Computed values

SnSi7 in Cm, +4.5% uniaxial strain along [100], other dimensions held / DFT-r2SCAN (remark: doubtful) / E(ε) − E(0): 22.65 meV/atom
HgCd₃S₃Se in P3m1 / DFT-PBE / theoretical density: 5.453 g cm⁻³ / mean NN distance: 2.586 Å / lattice parameter a: 4.250 Å / unit-cell parameter c: 13.88 Å / average distance from the Cd site to its 4 nearest neighbors: 2.605 Å
WHfS₂Te₂ in P6̄m2 / rev-vdW-DF2 / formation energy: -0.64 eV/atom
Ga4N3P in Pmm2 / DFT-HSE06 (remark: doubtful: the step to a band edge, which was taken from another method's bands, may not hold here) / computed lowest direct band-gap energy E_dir: 1.460 eV
Sc₃TiN₄ in Pm3̄m, ε_biax = -1.5% in the (110) plane / DFT-PBE / E(ε) − E(0): 7.989 meV/atom / average of the two in-plane principal stresses (tension taken as positive): -7.803 GPa
HfV₃O₈ in Pmmm / PET-OMat-S (machine-learned potential) / bulk modulus: 220 GPa
InAu7O4 in C2/m / DFT-r2SCAN / computed lowest direct band-gap energy E_dir: 0.816 eV
trimagnesium diantimonide (Mg₃Sb₂) in P3̄m1, ε_biax = -3% in the (101̄0) plane / DFT (LDA) / E(ε) − E(0): 12.22 meV/atom / average of the two in-plane principal stresses (tension taken as positive): -2.512 GPa
CdZnPbO₄ in Pmma / DFT-r2SCAN / minimum optical phonon frequency ω_min at the Γ point (imaginary modes negative): 49.59 cm^-1
WTi₃S₃Se₅ in Pm, lattice parameters set to WMo₃S₃Se₅ values / r2SCAN+rVV10 / mean density of states in a window of roughly ±0.4 eV centred on EF: 0.412 states/eV per atom
Fe₃NiB₂ in Fmm2, +2% biaxial strain in (001), no Poisson relaxation / DFT (LDA) / mean NN distance: 2.118 Å / shortest Fe–neighbor distance in the first coordination shell: 2.131 Å / longest Fe–neighbour distance in the first coordination sphere: 2.666 Å
Sc₃GaO₆ in R3 / DFT-PBE / average volume per atom: 11.4 Å³/atom